Calculated properties

BiGaO3 [R-3]
functional: r2SCAN meta-GGA
modulus of elasticity in shear: 24 GPa
Young's modulus of elasticity: 60 GPa